First-principles data

crystal; symmetry; theory; result
orthorhombic TaTiO4; Cmmm; DFT-PBE; "ρ_calc 7.071 g/cc; mean NN distance 2.018 Å; unit cell dimension a 6.678 Å; b-axis length 6.814 Å; unit cell dimension c 3.022 Å; average Ti-site bond length (6 nearest neighbors) 2.024 Å"
hexagonal NbSiC2; P6_3mc; DFT-PBE; "ρ_calc 4.842 g/cc; mean NN distance 1.966 Å; unit cell dimension a 3.223 Å; unit cell dimension c 11.06 Å; average Nb-site bond length (4 nearest neighbors) 2.089 Å"